Computed values

[r²SCAN+rVV10] bare (0001)-oriented ruthenium surface, surface Ru atom (bonded to 9 Ru, and to Cl of the adsorbate; level with the adsorbate-free surface's top heavy atom; one of 3 alike) beside reacted AlMeCl2 (split into CH3AlCl (on Ru) and Cl (on Ru)), at a coverage of 0.99/nm² (remark: other products may be lower): minimum bond distance r_min(Ru–Ru) = 2.59 Å, longest Ru–Ru bond length = 2.75 Å, d(Ru–Cl_ads) = 2.49 Å